First-principles data

formula; space group; case; functional; remark; result
ZnInGaO4; R3m; Ir on Zn's site, ordered model, charge +3, no free-carrier scattering, 1e20 defects/cm³; PBEsol (partly with r²SCAN force constants) + T-matrix and Boltzmann transport; "the same calculation in r2SCAN missed its lab check on dopants that give free carriers; the defect's scattering is probably a little low; the real, disordered material conducts heat much less well"; "average inverse phonon lifetime due to defects at 0.5 THz 0.068 ns⁻¹; average inverse phonon lifetime due to defects at 1 THz 1.4 ns⁻¹; average inverse phonon lifetime due to defects at 1.5 THz 11 ns⁻¹; average inverse phonon lifetime due to defects at 2 THz 82 ns⁻¹; average inverse phonon lifetime due to defects at 3 THz 130 ns⁻¹; average inverse phonon lifetime due to defects at 4 THz 120 ns⁻¹"
monoclinic HfO2; P21/c; Mn on Hf's site, charge -2, 5 unpaired electrons, no free-carrier scattering, 1e20 defects/cm³; HSE06 (partly with r²SCAN force constants) + T-matrix and Boltzmann transport; "the same calculation in r2SCAN missed its lab check on dopants that give free carriers; the defect's scattering is probably a little low; leaves out scattering by the defect's spin or reorientation; the host's anharmonic force constants fit less well than usual"; "average inverse phonon lifetime due to defects at 1.5 THz 3.1 ns⁻¹; average inverse phonon lifetime due to defects at 2 THz 9.6 ns⁻¹; average inverse phonon lifetime due to defects at 3 THz 35 ns⁻¹; average inverse phonon lifetime due to defects at 4 THz 56 ns⁻¹; average inverse phonon lifetime due to defects at 6 THz 48 ns⁻¹; average inverse phonon lifetime due to defects at 8 THz 90 ns⁻¹"